Calculated properties

crystal, space group, method, heat of formation [eV atom⁻¹]
TbIrPt2Ge4, "C2/m, No. 12", DFT-r2SCAN, -0.62